DFT results

* a-Al$_2$O$_3$ slab with 7.2 surface OH per nm², MoO2Br2 adsorbed on a full inhibitor layer of acetic acid (bound by AcOH + OH* → C2H3O2* + H2O; 5.4 per nm²), in-plane cell area 1.11 nm², pressure of the gas 10 Pa: transition-state theory on ωB97M-V//r²SCAN+rVV10 (remark: not checked against measurements; one patch of a glass that a learned potential made; the reference layer relaxed to a lower form; the slab has a lower form; with estimated vibrations) lg θ$_{eq}$ for molecular adsorption at 400 °C, with no reactions considered -5.7
* amorphous Si$_3$N$_4$, surface groups: 4.3 NH$_2$/nm² + 4.3 NH/nm², MoO2Br2 adsorbed on a full inhibitor layer of acetic acid (bound by AcOH + NH2* → C2H3O2* + NH3; 4.3 per nm²), in-plane cell area 1.16 nm², pressure of the gas 10 Pa: transition-state theory on rev-vdW-DF2//r²SCAN+rVV10 (remark: not checked against measurements; one patch of a glass that a learned potential made; the slab has a lower form; with estimated vibrations) lg θ$_{eq}$ for molecular adsorption at 400 °C, with no reactions considered -8.0
* methylated a-SiO$_2$ slab modeling SiOCH, bearing 2.8 Si-CH$_3$ groups and 1.4 OH groups per nm², H2 adsorbed on a full inhibitor layer of (diethylamino)trimethylsilane (bound by SiMe3(NEt2) + H* → SiC3H9* + C4H11N; 0.7 per nm²), in-plane cell area 1.45 nm², pressure of the gas 10 Pa: transition-state theory on optB88-vdW//r²SCAN+rVV10 (remark: r2SCAN+rVV10 missed its lab check on layers' densities and losses; one patch of a glass that a learned potential made; the slab may have a lower form) lg θ$_{eq}$ for molecular adsorption at 250 °C, with no reactions considered -7.3
* bare Ru(0001), trihydrido(trimethylamine)aluminium adsorbed, 1.01 nm² cell, gas at 10 Pa: transition-state theory on optB88-vdW//r²SCAN+rVV10 (remark: not checked against measurements) lg θ$_{eq}$ for molecular adsorption at 250 °C, with no reactions considered 0.0
* bare Mo(110), MoO2Cl2 adsorbed on a full inhibitor layer of pyrrole (bound by pyrrole → C4H4N* + ½ H2; 4.6 per nm²), less one molecule per cell,, 1.54 nm² cell, gas at 10 Pa: transition-state theory on optB88-vdW//r²SCAN+rVV10 (remark: not checked against measurements; the inhibitors move aside, over an unknown barrier; with estimated vibrations) lg θ$_{eq}$ for molecular adsorption at 400 °C, with no reactions considered 0.0
* W(110) (clean surface), MoOCl4 adsorbed on a full inhibitor layer of ethanol (bound by EtOH → C2H5O* + ½ H2; 6.7 per nm²), less one molecule per cell,, in-plane cell area 1.48 nm², pressure of the gas 10 Pa: transition-state theory on r²SCAN+rVV10 (remark: not checked against measurements; the inhibitors move aside, over an unknown barrier; the reference layer relaxed to a lower form; with estimated vibrations) lg θ$_{eq}$ for molecular adsorption at 400 °C, with no reactions considered 0.0
* a-HfO$_2$ slab with 6.7 surface OH per nm², HfI4 adsorbed on a full inhibitor layer of butanethiol (bound by BuSH + OH* → C4H9S* + H2O; 3.3 per nm²), in-plane cell area 1.19 nm², pressure of the gas 10 Pa: transition-state theory on ωB97M-V//r²SCAN+rVV10 (remark: not checked against measurements; one patch of a glass that a learned potential made; with estimated vibrations) lg θ$_{eq}$ for molecular adsorption at 250 °C, with no reactions considered -0.2
* bare (100) face of TiN, (1-ethyl-1,4-cyclohexadiene)(ethylbenzene)ruthenium adsorbed on a full inhibitor layer of trimethoxy(propyl)silane (bound by Si(nPr)(OMe)3 → SiC5H13O2* + CH3O*; 1.7 per nm²), in-plane cell area 1.78 nm², pressure of the gas 10 Pa: transition-state theory on r²SCAN+rVV10 (remark: not checked against measurements; its electronic state is in doubt; with estimated vibrations) lg θ$_{eq}$ for molecular adsorption at 250 °C, with no reactions considered -9.4